1. monoclinic BiMg2Na3O6 (C2/m, No. 12): r²SCAN theoretical E_g 2.62 eV